a vacant O site near the interface of orthorhombic-phase HfO2(100) on amorphous SiO2 (1.8 Å into orthorhombic HfO2 from interface 1, site bonded to 3 Hf) was studied in r2SCAN (remark: one site in one model; the same calculation in HSE06 missed its lab check), where its E(0/-2) − E_v, orthorhombic HfO2 equals 4.13 eV.
Within RPBE, an isolated iron adatom on TiN(111) with NH groups filling all nitrogen sites of the next growth layer (remark: the same calculation in r2SCAN+rVV10 missed its lab check on barriers; an idealized termination) is found to have an adatom migration barrier for hopping in the most favorable direction of 1.065 eV.